First-principles data

[PBEsol on HSE06 geometries] GaN (gallium nitride), Ge substitutional on N, charge +1, spin 1, about C3v symmetry, nucleus: Ga with 3 N at 1.94 Å and 1 Ge at 2.26 Å, 2.26 Å from the atom with the most spin: ⁶⁹Ga quadrupole coupling constant = -2.33 MHz, ∫(ρ↑ − ρ↓) dV over the atom's Voronoi cell = 0.005 electrons
[HSE06] β-gallium oxide (C2/m), Cu substitutional on Ga, charge +1, spin 3/2, on the Ga site with 6 O at a mean 2.00 Å, about Cs symmetry, nucleus: Ga with 4 O at 1.81 to 1.93 Å, 3.48 Å from the atom with the most spin, mean of 2 alike: ⁶⁹Ga quadrupole coupling constant = 36.1 MHz, nuclear quadrupole coupling asymmetry η = 0.53, ∫(ρ↑ − ρ↓) dV over the atom's Voronoi cell = -0.005 electrons, l = 0 projected spin population in the atom's PAW sphere = -0.003 electrons, local p-channel spin population (PAW-sphere projection) = -0.006 electrons, Nd↑ − Nd↓ in the atom's PAW sphere = 0.003 electrons
[r2SCAN on HSE06 geometries] InGaZnO4 (IGZO) (P2/m), missing In atom, Ga and Zn ordered in rows, charge -1, spin 1, on the In site with 6 O at a mean 2.19 Å, about C2h symmetry, nucleus: Ga with 5 O at 1.86 to 2.21 Å, 3.97 Å from the atom with the most spin, mean of 4 alike (remark: this charge is never the stable one): ⁶⁹Ga quadrupole coupling constant = -9.58 MHz, ∫(ρ↑ − ρ↓) dV over the atom's Voronoi cell = 0.000 electrons